Simulation summary

Task: estimate the HSE06 hybrid DFT result for a V_{Co}^{0} center (next to 10 Co and 2 Ir) in IrCo7 in Fm-3m, No. 225 (32-atom host supercell).
Answer: mean density of states in a window of roughly ±0.4 eV centred on EF 0.245 states/eV per atom, spin polarisation of the electronic states near the Fermi level -34.47 %, net μ_spin per cell 58.48 μB and highest spin moment of any atom 2.197 μB

Task: estimate the SevenNet-0 (machine-learned potential) result for SrTiNiAs2 in I-4m2, No. 119.
Answer: cell volume per atom 20.4 Å³ per atom

Experiment gives undoped Ga0.5In0.5As (alloy, F-43m) a band gap of 0.81 eV.
Q: What does HSE06 hybrid DFT give for a neutral Ga vacancy (site 2 of 2) in InGaAs2 in I-42m (32-atom cell)?
A: The calculated maximum gap around the Fermi energy is 0.526 eV and the calculated energy gap between occupied and unoccupied states is 0.000 eV.

Task: estimate the DFT-LDA result for a 2D sheet of ordered CrTeBr0.5I0.5 in Pmm2, No. 25 (thickness of 2 layers).
Answer: mean density of states in a window of roughly ±0.2 eV centred on EF 0.316 states/eV per atom, spin polarisation of the electronic states near the Fermi level 77.01 % and highest spin moment of any atom 3.105 μB

Task: estimate the HSE06+BSE result for CsRbH2Cl4 in I422.
Answer: Eb (lowest direct exciton) 1.027 eV, energy of the lowest optically active exciton 5.582 eV and BSE refractive index at 589 nm 1.738

Q: What does vdW-DF2 give for SrLaAgZn in Pm, No. 6 (remark: doubtful: it includes the strain energy of another functional's geometry)?
A: The E_mix (ref. Sr2AgZn and La2AgZn, both Amm2) is 5.494 meV/atom.

Task: estimate the DFT (PBEsol) result for a Cr_{Fe} center (site 3 of 6) in Fe6PtPdNi2 in P4mm, No. 99 (16.7% Cr doping).
Answer: mean density of states in a window of roughly ±0.4 eV centred on EF 1.089 states/eV per atom, spin polarisation of the electronic states near the Fermi level -21.54 %, net μ_spin per cell 14.96 μB and highest spin moment of any atom 2.784 μB

Task: estimate the AM05 result for Fe4Pd4Ni5 in I4/m, No. 87.
Answer: mean density of states in a window of roughly ±0.4 eV centred on EF 0.868 states/eV per atom, spin polarisation of the electronic states near the Fermi level -60.24 % and highest spin moment of any atom 2.871 μB

Task: estimate the MS-B86bl result for a V_{Ir}^{0} center (next to 10 Ir and 2 Pt) in Ir7Pt in Fm-3m, No. 225 (32-atom host supercell).
Answer: mean density of states in a window of roughly ±0.4 eV centred on EF 1.048 states/eV per atom

Task: estimate the HSE06+BSE result for AgBO2 in C2/c, No. 15.
Answer: BSE refractive index at 589 nm 1.987

Q: What does r2SCAN meta-GGA give for a V_{Sn}^{0} center (site 1 of 2) in ordered Sn0.25Ge0.75 in C2, No. 5 (36-atom supercell, Sn-rich conditions)?
A: The formation energy is 2.90 eV.

Q: What does MACE-MPA-0 (machine-learned potential) give for FeTi2Si2 in P4/mbm, No. 127 (remark: without LO-TO splitting)?
A: The top zone-centre optical mode is 429 cm⁻¹.